Computed values

An atomically thin sheet of PtTeSe<sub>4</sub> [C2/m, #12] (2 ML) was studied in EV93, where its calculated smallest direct gap equals 0.368 eV.
Sn<sub>2</sub>Rh<sub>3</sub>Ca [P6mm, #183] was studied in HSE06, where its density of states within about 0.4 eV of the Fermi level equals 0.358 states/eV per atom.